Calculated properties

Q: What does GGA-PBE give for a neutral C interstitial in CaGa2 (P63/mmc) (24-atom cell)?
A: The density of electronic states g(E) within roughly 0.4 eV on either side of the Fermi level is 0.314 states/eV per atom.

Q: What does AM05 give for a neutral La vacancy in LaNiBN (P4/nmm) (32-atom cell)?
A: The density of electronic states g(E) within roughly 0.4 eV on either side of the Fermi level is 0.360 states/eV per atom.

Q: What does rev-vdW-DF2 give for a neutral W antisite on the Se site (site 4 of 4) in hexagonal NbWMo2Se8 (P-6m2) (36-atom cell)?
A: The density of electronic states g(E) within roughly 0.4 eV on either side of the Fermi level is 0.364 states/eV per atom.

Task: estimate the GGA-PBEsol result for Li3Ca (Pm-3m).
Answer: density of electronic states g(E) within roughly 0.4 eV on either side of the Fermi level 0.743 states/eV per atom, Drude ħω_p (rms average over x, y and z) 5.566 eV, directionally averaged resistivity–mean free path product 10.28 10⁻¹⁶ Ω m² and ΔH_mix from the Fm-3m end members Ca and Li 60.28 meV atom⁻¹

Task: estimate the r²SCAN result for a neutral O interstitial in GaB6As (C2) (32-atom cell) (remark: doubtful: the average over energy may be far from the value at the Fermi level itself, and can even change the other way).
Answer: density of electronic states g(E) within roughly 0.4 eV on either side of the Fermi level 0.054 states/eV per atom

Task: estimate the MS2 result for N substituting for S (site 2 of 3) in Pt2S3Te (P3m1) (1 in 12).
Answer: density of electronic states g(E) within roughly 0.4 eV on either side of the Fermi level 0.227 states/eV per atom

Task: estimate the GGA-PBEsol result for Cu substituting for Ni in orthorhombic PdNiGeSi (Pmc21) (1 in 8).
Answer: density of electronic states g(E) within roughly 0.4 eV on either side of the Fermi level 0.295 states/eV per atom

Q: What does r²SCAN give for Ta substituting for Zr in Zr2Si (I4/mcm) (25% Ta)?
A: The density of electronic states g(E) within roughly 0.4 eV on either side of the Fermi level is 0.409 states/eV per atom.